compound; space group; case; method; remark; result
zinc oxide; -; vanadium incorporated on the Zn sublattice; r2SCAN with HSE06 band edges; further charges may be stable; luminescence band width at room temperature for capture of an electron by the defect with charge +3 0.62 eV
magnesium orthotitanate; P4122; O vacancy (V_O), site 8d at 0.03 0.26 0.75; r2SCAN with HSE06 band edges; further charges may be stable; 300 K emission peak width (FWHM) for capture of a VBM hole by the +1 charge state 0.77 eV